First-principles data

Calculations on Hf4FeGa (space group #124) with MACE-MPA-0 (machine-learned potential) yield a bulk modulus of 102 GPa.
With DFT (PBEsol), we obtain for Ag2HPS4 (space group #1) a bulk modulus of 32 GPa.
Calculations on BaSr2Cu (space group #166) with SevenNet-l3i5 (machine-learned potential) yield a bulk modulus of 19 GPa.
Calculations on Zr8Cu (space group #139) with DFT (PBEsol) yield a bulk modulus of 98 GPa.
With SevenNet-l3i5 (machine-learned potential), we obtain for Ba2Ga3Si (space group #187) a bulk modulus of 39 GPa.
With SevenNet-0 (machine-learned potential), we obtain for Mg2Cd4S4TeSe (space group #8) a bulk modulus of 47 GPa.
Calculations on Co3Pt5 (space group #123) with MEAM (force field) yield a bulk modulus of 242 GPa.
With PET-OMat-S (machine-learned potential), we obtain for WRhAl2 (space group Cmmm) (remark: doubtful: it relaxed to a cell whose proportions differ from the given one's by over 8%) a bulk modulus of 187 GPa.
Calculations on Sr6ZnBi2 (space group P-62m) with r2SCAN meta-GGA yield a bulk modulus of 25 GPa.
Calculations on InGaNAs (space group #156) with SevenNet-0 (machine-learned potential) yield a bulk modulus of 65 GPa.
Calculations on Ca2Au3Bi (space group #191) with PET-OMAD-S (machine-learned potential) yield a bulk modulus of 60 GPa.
With SevenNet-0 (machine-learned potential), we obtain for Ag6Al (space group #148) a bulk modulus of 92 GPa.
Calculations on Zn3Cd3Sn5GeAs12 (space group #1) with MACE-MPA-0 (machine-learned potential) yield a bulk modulus of 54 GPa.
With PET-MAD-S 1.6 (machine-learned potential), we obtain for Sc5Au4In (space group #123) a bulk modulus of 91 GPa.
Calculations on Y6NiGe2 (space group #189) with MACE-MPA-0 (machine-learned potential) yield a bulk modulus of 59 GPa.
Calculations on Hf2Ta5C7 (space group #166) with MACE-MPA-0 (machine-learned potential) yield a bulk modulus of 357 GPa.